Ag2HgGeTe3S (P1) was studied in DFT-HSE06, where its calculated energy gap equals 1.08 eV.
Zn2CaF6 (Pbcn) was studied in DFT-HSE06, where its calculated energy gap equals 6.95 eV.
Cu2InBS4 (I-4) was studied in DFT-HSE06, where its calculated energy gap equals 2.45 eV.
Sn3S4 (C2/m) was studied in evGW0, where its calculated energy gap equals 0.86 eV.